Simulation summary

crystal; space group; method; remark; energy of mixing ΔE_mix (reference states: In5Sb3S3 and In5P3S3, both in space group Pmm2) [meV/atom]
In5Sb2PS3; Pmm2; SCAN; doubtful: it includes the strain energy of another functional's geometry; 18.27